- La2CuGe3 (Pmm2, #25): r2SCAN average Bader charge of La 1.47 e, average Bader charge of Cu -0.47 e, average Bader charge of Ge -0.82 e